Computed values

With WC, we obtain for the (110) facet of Mg₂RhAu intermetallic [#123] (t_film = 9.1 Å) (remark: doubtful: it includes the strain energy of another functional's geometry) a surface energy γ of 1.5 J/m². With DFT (PBEsol), we obtain for a neutral gold interstitial in NbAu₂Ag intermetallic [#8] (36-atom simulation cell) a density of states N(E) averaged over approximately EF ± 0.4 eV of 0.490 states/eV per atom. With DFT (r2SCAN), we obtain for a neutral silicon monovacancy (site 6 of 6) in Sn₂Si₆C₇Ge [#8] (32-atom supercell, referenced to the pure elements) (remark: doubtful: the cell, or its vacuum, may be too small for this result) an energy of formation of 5.6 eV. Calculations on the (101) facet of rubidium hexabromotellurate (Rb₂TeBr₆) [#87] (t_film = 6.2 Å) with hybrid DFT (HSE06) yield a surface energy γ of 0.0 J/m². With DFT (LDA), we obtain for the (010) surface of Sr3As2 [Immm] (8.9 Å film) a theoretical band-gap energy of 0.5 eV. With r2SCAN+SOC, we obtain for Pd13B2 [P-1] a density of states N(E) averaged over approximately EF ± 0.4 eV of 0.920 states/eV per atom. With mBEEF, we obtain for silver at the iridium position in arsenopyrite-type iridium pernitride (sublattice concentration 1/16) (remark: doubtful: it includes the strain energy of another functional's geometry) an energy of substitution of 3.0 eV. With DFT (r2SCAN), we obtain for the (100) facet of aluminum arsenate (AlAsO₄) [#65] (t_film = 9.0 Å) a surface energy γ of 2.6 J/m². Calculations on selenium at the nitrogen position (4-fold site) in Hf₂N₂O [#11] (sublattice concentration 1/16) with hybrid DFT (HSE06) yield an energy of substitution of 2.3 eV. With r2SCAN+rVV10, we obtain for iodine at the tellurium position in Y₄As₃Te [#47] (sublattice concentration 1/4) (remark: doubtful) an energy of substitution of 1.1 eV. With hybrid DFT (HSE06), we obtain for silver aluminum selenide (AgAlSe₂) [#115] a unit cell dimension a of 3.949 Å and a unit cell dimension c of 6.352 Å. Calculations on a neutral interstitial helium atom in Ba₅Ca intermetallic [#123] (Ca-rich case, periodic cell with 24 atoms) with TM (remark: doubtful: it includes the strain energy of another functional's geometry) yield an energy of formation of 0.6 eV. Calculations on palladium at the sulfur position (3-fold site) in Sb₂AsS₂ [#12] (sublattice concentration 1/12) with r2SCAN+rVV10+SOC (remark: doubtful: it includes the strain energy of another functional's geometry) yield an energy of substitution of 1.0 eV. Calculations on oxygen at the nitrogen position (site 4 of 4) in Nb₅Ta₃C₄N₄ [#8] (sublattice concentration 1/12) with DFT (PBEsol) yield an energy of substitution of -1.3 eV. Calculations on a neutral silver monovacancy (next to 8 Ag and 4 Pd) in Pd₂Ag₅ intermetallic [#2] (28-atom simulation cell) with hybrid DFT (HSE06) yield a density of states N(E) averaged over approximately EF ± 0.4 eV of 0.216 states/eV per atom. Calculations on a neutral titanium monovacancy in copper titanium zirconium sulfide (CuTiZrS₄) [#74] (28-atom supercell, referenced to the pure elements) with DFT (r2SCAN) yield an energy of formation of 3.9 eV. Calculations on the (100) facet of Rh₂YB₂C [#139] (t_film = 9.4 Å) with SCAN+rVV10 yield a density of states N(E) averaged over approximately EF ± 0.2 eV of 0.275 states/eV per atom. With hybrid DFT (HSE06), we obtain for Sn substituting for Al (site 1 of 3) in RuCu4Al10 [I4/mmm] (1 in 20) an energy of substitution of 0.5 eV. With DFT (r2SCAN), we obtain for yttrium gallium sulfide (Y₃GaS₆) [#36] a unit cell dimension a of 10.70 Å, a length of lattice vector b of 13.29 Å and a unit cell dimension c of 6.451 Å. Calculations on Sb substituting for S in zinc-blende BeS [F-43m] (1 in 27) with DFT (r2SCAN) yield a total spin magnetic moment of the cell of 1 μ_B and a largest atomic spin magnetic moment of 0.204 μ_B. With HISS, we obtain for the (001) facet of ScLiSi₂O₆ clinopyroxene [#15] (t_film = 10.1 Å) (remark: doubtful: it includes the strain energy of another functional's geometry) a surface energy γ of 1.4 J/m². Calculations on Ac₂O₂BrCl [#99] with DFT (PBEsol) yield a highest Γ-point phonon frequency of the simulation cell of 487.3 1/cm and a mixing enthalpy with respect to P4/nmm AcOBr and P4/nmm AcOCl of 5.490 meV per atom. Calculations on InSbTe₂ [#166] with optB86b-vdW (remark: doubtful: it includes the strain energy of another functional's geometry) yield an E_f of -0.2 eV atom⁻¹. With DFT (LDA), we obtain for C substituting for P (next to 1 Ga and 3 In) in InGa2P3 [Pmn21] (1 in 12) a theoretical largest gap near EF of 1.047 eV and a theoretical HOMO-LUMO gap of 0.000 eV.